Computed values

r2SCAN meta-GGA gives Ba4Sb2O9 (P63/m) a nearest neighbours (Sb–O) of 1.93 Å and a nearest neighbours (Ba–O) of 2.60 Å.